{"formula": "(11-20)-oriented hexagonal BaCuSb surface", "sg": "P63/mmc, hexagonal", "case": "thickness t = 6.8 Å", "xc": "hybrid DFT (HSE06)", "electron affinity [eV]": 2.78}